Crystal	System	Functional	Remark	Result
gas-phase abstraction Pt(MeCp)(CH3)3 + NH2 → Pt(MeCp)(CH2)(CH3)2 + NH3	-	transition-state theory with Eckart tunneling on PBE0-D3(BJ)//ωB97X-D3(BJ)	not checked against measurements	log10 k_HPL at 100 °C (k in cm³/molecule/s) -14.6; log10 k_HPL at 200 °C (k in cm³/molecule/s) -14.4; log10 k_HPL at 300 °C (k in cm³/molecule/s) -14.3; log10 k_HPL at 400 °C (k in cm³/molecule/s) -14.1
the gas-phase abstraction Si(CH3)3(N(CH3)2) + CH3 → Si(CH3)3(N(CH2)(CH3)) + CH4	-	transition-state theory with Eckart tunneling on r²SCAN-D4//ωB97X-D3(BJ)	-	log10 k_HPL at 100 °C (k in cm³/molecule/s) -14.8; log10 k_HPL at 200 °C (k in cm³/molecule/s) -14.4; log10 k_HPL at 300 °C (k in cm³/molecule/s) -14.1; log10 k_HPL at 400 °C (k in cm³/molecule/s) -13.9
the gas-phase silylation GeCl4 + SiH4 → GeCl3SiH3 + HCl	-	transition-state theory with Eckart tunneling on PBE0-D3(BJ)//ωB97X-D3(BJ)	not checked against measurements	log10 k_HPL at 100 °C (k in cm³/molecule/s) -42.6; log10 k_HPL at 200 °C (k in cm³/molecule/s) -36.2; log10 k_HPL at 300 °C (k in cm³/molecule/s) -32.0; log10 k_HPL at 400 °C (k in cm³/molecule/s) -29.0
addition reaction WOF4 + CH3OH → W(CH3O)(OH)F4 in the gas phase	-	transition-state theory with Eckart tunneling on PW6B95-D3(BJ)//ωB97X-D3(BJ) (ωB97X-V for some structures)	not checked against measurements; may be far slower at low pressure	log10 k_HPL at 100 °C (k in cm³/molecule/s) -20.3; log10 k_HPL at 200 °C (k in cm³/molecule/s) -19.1; log10 k_HPL at 300 °C (k in cm³/molecule/s) -18.3; log10 k_HPL at 400 °C (k in cm³/molecule/s) -17.6
gas-phase silylation MoH2Cp2 + SiH4 → MoH(SiH3)Cp2 + H2	-	transition-state theory with Eckart tunneling on r²SCAN-D4//ωB97X-D3(BJ)	not checked against measurements	log10 k_HPL at 100 °C (k in cm³/molecule/s) -39.5; log10 k_HPL at 200 °C (k in cm³/molecule/s) -34.1; log10 k_HPL at 300 °C (k in cm³/molecule/s) -30.5; log10 k_HPL at 400 °C (k in cm³/molecule/s) -28.0
vapor-phase ligand metathesis of CrO2Cl2 with Si2H6 giving CrH(O)2Cl and SiH3SiH2Cl	-	transition-state theory with Eckart tunneling on PW6B95-D3(BJ)//ωB97X-D3(BJ)	not checked against measurements	log10 k_HPL at 100 °C (k in cm³/molecule/s) -27.6; log10 k_HPL at 200 °C (k in cm³/molecule/s) -24.8; log10 k_HPL at 300 °C (k in cm³/molecule/s) -22.9; log10 k_HPL at 400 °C (k in cm³/molecule/s) -21.6
gas-phase ligand exchange RhCp(CO)2 + AlCl3 → RhCl(CO)2 + AlCpCl2	-	transition-state theory with Eckart tunneling on r²SCAN-D4//ωB97X-D3(BJ)	not checked against measurements; in ωB97M-V at 300 °C it's limited by the products' separation, so only an upper bound	log10 k_HPL at 100 °C (k in cm³/molecule/s) -29.2; log10 k_HPL at 200 °C (k in cm³/molecule/s) -24.7; log10 k_HPL at 300 °C (k in cm³/molecule/s) -21.8; log10 k_HPL at 400 °C (k in cm³/molecule/s) -19.8
protonolysis reaction SiF4(g) + N2H4(g) → SiF3NHNH2(g) + HF(g)	-	transition-state theory with Eckart tunneling on r²SCAN-D4//ωB97X-D3(BJ)	the same calculation in ωB97M-V missed its lab check on rates	log10 k_HPL at 100 °C (k in cm³/molecule/s) -26.4; log10 k_HPL at 200 °C (k in cm³/molecule/s) -23.7; log10 k_HPL at 300 °C (k in cm³/molecule/s) -21.9; log10 k_HPL at 400 °C (k in cm³/molecule/s) -20.5
gas-phase H2 activation by MoBr4 through oxidative addition to yield MoH2Br4	-	transition-state theory with Eckart tunneling on r²SCAN-D4//ωB97X-D3(BJ)	the same calculation in ωB97M-V missed its lab check on rates; part of the path wasn't followed, so the barrier may be higher; needs a change of spin, so may be far slower; may be far slower at low pressure; a path in another spin may be far faster	log10(k∞/cm³ molecule⁻¹ s⁻¹) at 100 °C on the singlet surface -34.5; log10(k∞/cm³ molecule⁻¹ s⁻¹) at 200 °C on the singlet surface -29.7; log10(k∞/cm³ molecule⁻¹ s⁻¹) at 300 °C on the singlet surface -26.6; log10(k∞/cm³ molecule⁻¹ s⁻¹) at 400 °C on the singlet surface -24.3
the gas-phase protolysis Cu(iPr-amd) + CH3OH → Cu(CH3O) + HiPr-amd	HiPr-amd: N,N'-diisopropylacetamidine, iPr-amd: N,N'-diisopropylacetamidinate	transition-state theory with Eckart tunneling on ωB97M-V//ωB97X-D3(BJ)	this method missed its lab check on rates; in ωB97M-V at 300 °C it's limited by the products' separation, so only an upper bound; overstated, as the saddle lies below the reactants; the pair may be trapped as a complex	log10 k_HPL at 100 °C (k in cm³/molecule/s) -17.1; log10 k_HPL at 200 °C (k in cm³/molecule/s) -15.3; log10 k_HPL at 300 °C (k in cm³/molecule/s) -14.0; log10 k_HPL at 400 °C (k in cm³/molecule/s) -13.2
reaction of Al(CH3)3 with Si2H6 to form Al(SiH3)(CH3)2 and SiH3CH3 in the gas phase	-	transition-state theory with Eckart tunneling on PW6B95-D3(BJ)//ωB97X-D3(BJ)	not checked against measurements	log10 k_HPL at 100 °C (k in cm³/molecule/s) -31.5; log10 k_HPL at 200 °C (k in cm³/molecule/s) -27.9; log10 k_HPL at 300 °C (k in cm³/molecule/s) -25.6; log10 k_HPL at 400 °C (k in cm³/molecule/s) -23.9
the gas-phase ligand exchange RhCl(CO)2 + SiH2I2 → RhI(CO)2 + SiH2ClI	-	transition-state theory with Eckart tunneling on CCSD(T)//ωB97X-D3(BJ)	not checked against measurements; overstated, as the saddle lies below the reactants; its basis overbinds saddles with such heavy atoms, so the barrier is probably too low	log10 k_HPL at 100 °C (k in cm³/molecule/s) -9.7; log10 k_HPL at 200 °C (k in cm³/molecule/s) -9.7; log10 k_HPL at 300 °C (k in cm³/molecule/s) -10.2; log10 k_HPL at 400 °C (k in cm³/molecule/s) -10.9
vapor-phase ligand metathesis of TaI5 with Al(C2H5)3 giving Ta(C2H5)I4 and Al(C2H5)2I	-	transition-state theory with Eckart tunneling on ωB97M-V//ωB97X-D3(BJ)	not checked against measurements; overstated, as the saddle lies below the reactants	log10 k_HPL at 100 °C (k in cm³/molecule/s) -12.2; log10 k_HPL at 200 °C (k in cm³/molecule/s) -13.1; log10 k_HPL at 300 °C (k in cm³/molecule/s) -13.7; log10 k_HPL at 400 °C (k in cm³/molecule/s) -14.1
gas-phase abstraction SiH(N(CH3)2)3 + H → Si(N(CH3)2)3 + H2	-	transition-state theory with Eckart tunneling on PBE0-D3(BJ)//ωB97X-D3(BJ)	part of the path wasn't followed, so the barrier may be higher	log10 k_HPL at 100 °C (k in cm³/molecule/s) -9.6; log10 k_HPL at 200 °C (k in cm³/molecule/s) -9.6; log10 k_HPL at 300 °C (k in cm³/molecule/s) -9.6; log10 k_HPL at 400 °C (k in cm³/molecule/s) -9.6
reaction of SiH2Cl2 with Si2H6 to form SiH3SiH2Cl and SiH3Cl in the gas phase	-	transition-state theory with Eckart tunneling on PBE0-D3(BJ)//ωB97X-D3(BJ)	not checked against measurements	log10 k_HPL at 100 °C (k in cm³/molecule/s) -43.8; log10 k_HPL at 200 °C (k in cm³/molecule/s) -37.6; log10 k_HPL at 300 °C (k in cm³/molecule/s) -33.5; log10 k_HPL at 400 °C (k in cm³/molecule/s) -30.6
gas-phase reaction Si(CH3)3(N(CH3)2) + cyclo[OSiH2OSiH2OSiH2OSiH2] → Si(CH3)3(OSiH2OSiH2OSiH2OSiH2N(CH3)2)	second reactant: a molecular model of a siloxane ring of four Si; surface modeled: silica	transition-state theory with Eckart tunneling on PW6B95-D3(BJ)//ωB97X-D3(BJ)	not checked against measurements	log10 k_HPL at 100 °C (k in cm³/molecule/s) -30.7; log10 k_HPL at 200 °C (k in cm³/molecule/s) -27.9; log10 k_HPL at 300 °C (k in cm³/molecule/s) -26.1; log10 k_HPL at 400 °C (k in cm³/molecule/s) -24.8
the gas-phase reaction HCl + SiF(OSiH3)3 → HF + SiCl(OSiH3)3	second reactant: a molecular model of a fluoride; surface modeled: silica	transition-state theory with Eckart tunneling on PW6B95-D3(BJ)//ωB97X-D3(BJ)	not checked against measurements	log10 k_HPL at 100 °C (k in cm³/molecule/s) -36.4; log10 k_HPL at 200 °C (k in cm³/molecule/s) -31.6; log10 k_HPL at 300 °C (k in cm³/molecule/s) -28.4; log10 k_HPL at 400 °C (k in cm³/molecule/s) -26.1
gas-phase reaction MoO2Br2 + Si(NH2)(OSiH3)3 → MoO2(NHSi(OSiH3)3)Br + HBr	second reactant: a molecular model of an amino group on oxide; surface modeled: silicon oxynitride	transition-state theory with Eckart tunneling on PBE0-D3(BJ)//ωB97X-D3(BJ)	not checked against measurements; another of the model's groups binds in the highest saddle, which may lie too low	log10 k_HPL at 100 °C (k in cm³/molecule/s) -22.8; log10 k_HPL at 200 °C (k in cm³/molecule/s) -21.7; log10 k_HPL at 300 °C (k in cm³/molecule/s) -20.9; log10 k_HPL at 400 °C (k in cm³/molecule/s) -20.4
the gas-phase ligand exchange Ru(Me-amd)2(CO)2 + Al(CH3)3 → Ru(Me-amd)(CH3)(CO)2 + Al(Me-amd)(CH3)2	Me-amd: N,N'-dimethylacetamidinate	transition-state theory with Eckart tunneling on PW6B95-D3(BJ)//ωB97X-D3(BJ)	not checked against measurements; overstated, as the saddle lies below the reactants	log10 k_HPL at 100 °C (k in cm³/molecule/s) -14.2; log10 k_HPL at 200 °C (k in cm³/molecule/s) -14.7; log10 k_HPL at 300 °C (k in cm³/molecule/s) -15.0; log10 k_HPL at 400 °C (k in cm³/molecule/s) -15.2
gas-phase N2H4 activation by Pt(CH3)2 through oxidative addition to yield Pt(CH3)2(NH2)2	-	transition-state theory with Eckart tunneling on CCSD(T)//ωB97X-D3(BJ)	the same calculation in ωB97M-V missed its lab check on rates; spin-contaminated; may be far slower at low pressure; its basis overbinds saddles with such heavy atoms, so the barrier is probably too low	log10 k_HPL at 100 °C (k in cm³/molecule/s) -19.4; log10 k_HPL at 200 °C (k in cm³/molecule/s) -18.3; log10 k_HPL at 300 °C (k in cm³/molecule/s) -17.6; log10 k_HPL at 400 °C (k in cm³/molecule/s) -17.0
protonolysis reaction NbBr5(g) + HCl(g) → NbBr4Cl(g) + HBr(g)	-	transition-state theory with Eckart tunneling on ωB97M-V//ωB97X-D3(BJ)	this method missed its lab check on rates	log10 k_HPL at 100 °C (k in cm³/molecule/s) -16.8; log10 k_HPL at 200 °C (k in cm³/molecule/s) -16.0; log10 k_HPL at 300 °C (k in cm³/molecule/s) -15.5; log10 k_HPL at 400 °C (k in cm³/molecule/s) -15.1
reaction of MoOCl4 with SiHCl3 to form MoO(SiCl3)Cl3 and HCl in the gas phase	-	transition-state theory with Eckart tunneling on PBE0-D3(BJ)//ωB97X-D3(BJ) (ωB97X-V for some structures)	not checked against measurements	log10 k_HPL at 100 °C (k in cm³/molecule/s) -32.0; log10 k_HPL at 200 °C (k in cm³/molecule/s) -28.4; log10 k_HPL at 300 °C (k in cm³/molecule/s) -26.1; log10 k_HPL at 400 °C (k in cm³/molecule/s) -24.4
gas-phase H2O activation by RhH(CO)3 through oxidative addition to yield RhH2(OH)(CO)3	-	transition-state theory with Eckart tunneling on PBE0-D3(BJ)//ωB97X-D3(BJ)	the same calculation in ωB97M-V missed its lab check on rates; may be far slower at low pressure	log10 k_HPL at 100 °C (k in cm³/molecule/s) -35.7; log10 k_HPL at 200 °C (k in cm³/molecule/s) -31.0; log10 k_HPL at 300 °C (k in cm³/molecule/s) -27.8; log10 k_HPL at 400 °C (k in cm³/molecule/s) -25.6
gas-phase reaction Al(CH3CH(CH3)O)(CH3)2 + cyclo[OSiH2OSiH2OSiH2OSiH2] → Al(OSiH2OSiH2OSiH2OSiH2OCH(CH3)2)(CH3)2	second reactant: a molecular model of a siloxane ring of four Si; surface modeled: silica	transition-state theory with Eckart tunneling on r²SCAN-D4//ωB97X-D3(BJ)	not checked against measurements; overstated, as the saddle lies below the reactants	log10 k_HPL at 100 °C (k in cm³/molecule/s) -9.6; log10 k_HPL at 200 °C (k in cm³/molecule/s) -9.6; log10 k_HPL at 300 °C (k in cm³/molecule/s) -10.3; log10 k_HPL at 400 °C (k in cm³/molecule/s) -11.2